First-principles data

According to HSE06, Al_Hf in an amorphous-HfO₂ stack with TaN(001) electrodes on both sides (2.4 angstrom from the electrode's outer atomic plane at interface no. 1, bonding partners 1 N and 6 O, 8.0×10¹³ per square centimetre) (remark: one site in one model; includes another atom's leaving its site; includes a wider rearrangement of the stack; a hybrid's energy for a metal is a doubtful reference; not checked against measurements) has an E^f with the electron chemical potential at the electrode Fermi level, referred to elemental fcc Al and hcp Hf of 0.42 eV. At the LAK level, La_Al in the Mo(110)/a-Al₂O₃/Mo(110) stack (within the amorphous Al₂O₃ layer, d = 5.6 Å from the electrode's outermost plane, interface 1, 4 O neighbours, 8.9×10¹³ cm^-2) (remark: one site in one model; includes a wider rearrangement of the stack; not checked against measurements) shows a formation energy at the electrode's Fermi level (against double hcp La and fcc Al) of -1.39 eV. According to LAK, Cl on O's site in a stack of monoclinic HfO2(001) between TaC(001) electrodes (2.3 Å from the electrode's outer plane at interface 1, at a site bonded to 2 Hf + 1 Ta, 7.5×10¹³ per cm²) (remark: one site in one model; not checked against measurements) has a defect formation energy, EF set by the metal electrode, μ from the total energies of the Cl₂ and O₂ molecules of 3.72 eV. According to PBEsol, Mg on Hf's site in a stack of monoclinic HfO2(001) between Ti3AlC(001) electrodes (2.9 Å from the electrode's outer plane at interface 1, at a site bonded to 6 O, 7.5×10¹³ per cm²) (remark: one site in one model; not checked against measurements) has a formation energy at the electrode's Fermi level (against hcp Mg and hcp Hf) of 0.41 eV. According to LAK, an O vacancy in a stack of amorphous HfO₂ sandwiched between W(110) electrodes, with an excess of 6.2 O per nm² (within the amorphous HfO₂ layer, d = 8.0 Å from the electrode's outermost plane, interface 2, 3 Hf neighbours, 8.8×10¹³ cm^-2) (remark: one site in one model; not checked against measurements) has an E_form (EF = electrode Fermi level, μ referenced to molecular O₂) of 7.08 eV, a scavenging energy for moving this site's O to an interstitial site inside the electrode (negative = favourable) of 7.57 eV and a ΔE(O: this site → nearer interface), negative if favorable of 2.81 eV. At the LAK level, O_N in an amorphous-HfO₂ stack with TiN(001) electrodes on both sides (interface 1, first electrode layer from the oxide, 5 titanium neighbours, N = 8.6×10¹³ cm⁻²) (remark: one site in one model; not checked against measurements) shows a defect formation energy, EF set by the metal electrode, μ from the total energies of the O₂ and N₂ molecules of -2.39 eV. According to HSE06, a Ru vacancy in a stack of amorphous HfO2 between Ru(0001) electrodes (in the electrode's outer plane at interface 1, at a site bonded to 1 Hf + 9 Ru, 10.5×10¹³ per cm²) (remark: one site in one model; run without spin; a hybrid's energy for a metal is a doubtful reference; not checked against measurements) has a formation energy at the electrode's Fermi level (against hcp Ru) of 1.80 eV. According to r²SCAN, substitutional silicon on the hafnium site in a monoclinic HfO₂(010) capacitor with two Mo(110) electrodes and 5.6 extra oxygen atoms per square nanometer (N = 9.4×10¹³ cm⁻², m-HfO₂ site coordinated to 7 O, 3.1 Å from the electrode's outermost plane at interface 1) (remark: one site in one model; includes another atom's leaving its site; not checked against measurements) has a defect formation energy at the Fermi level of the electrode, relative to Si and hcp Hf of 3.67 eV. At the r²SCAN level, vacant O site in a stack of (010)-oriented monoclinic ZrO₂ between TiN(001) contacts with 5.5×10¹⁴ more O atoms per cm² (N = 9.2×10¹³ cm⁻², m-ZrO₂ site coordinated to 3 Zr, 9.3 Å from the electrode's outermost plane at interface 1) (remark: one site in one model; a lone defect's would differ; not checked against measurements) shows an E_form (EF = electrode Fermi level, μ referenced to molecular O₂) of 6.01 eV, an energy to scavenge this O into the electrode by exchange with an inner N, which moves towards or into the interface (ΔE < 0 favourable) of 5.15 eV, a scavenging energy for moving this site's O into an existing N vacancy in the electrode (negative = favourable) of 1.16 eV and a ΔE(O: this site → nearer interface), negative if favorable of 4.09 eV. According to LAK, oxygen vacancy in TiN(001)/a-Al₂O₃/TiN(001) stack (+5.2 O/nm²) (2.1 angstrom from the electrode's outer atomic plane at interface no. 2, bonding partners 1 Al and 1 Ti, 8.6×10¹³ per square centimetre) (remark: one site in one model; not checked against measurements) has an E_form (EF = electrode Fermi level, μ referenced to molecular O₂) of 5.42 eV, a scavenging energy for moving this site's O to an interstitial site inside the electrode (negative = favourable) of 7.13 eV and a scavenging energy for moving this site's O into an existing N vacancy in the electrode (negative = favourable) of 0.68 eV. At the PBEsol level, interstitial O in a stack of orthorhombic Hf0.5Zr0.5O2 between W(001) electrodes with 6.0 more O per nm² (interface 1, 3.0 Å on the electrode side, density per area 7.5×10¹³ cm⁻²) (remark: one site in one model; includes a wider rearrangement of the stack; not checked against measurements) shows an E_form (EF = electrode Fermi level, μ referenced to molecular O₂) of -0.34 eV. According to PBEsol, interstitial H in a stack of amorphous Al2O3 between Ru(0001) electrodes (1.1 Å from the electrode's outer plane at interface 1, 10.5×10¹³ per cm²) (remark: one site in one model; not checked against measurements) has an E_form (EF = electrode Fermi level, μ referenced to molecular H₂) of -0.81 eV.